Calculated properties

| compound | space group | system | functional | result |
|---|---|---|---|---|
| Mo$_4$FeCoB$_4$ | #83 | +2% biaxial strain in the (110) plane, other dimensions held | revPBE | average DOS within approximately ±0.2 eV of the Fermi level 0.583 states/eV per atom; near-E$_F$ spin polarization -6.35 %; maximum local spin moment 2.017 Bohr magnetons |
| Y$_2$AlSi$_2$ | #71 | +1.5% uniaxial strain along [010] | r2SCAN meta-GGA | average DOS within approximately ±0.2 eV of the Fermi level 0.459 states/eV per atom; E$_{strained}$ − E$_{unstrained}$ 1.094 meV/atom; axial stress under uniaxial loading (tensile positive) 1.080 GPa |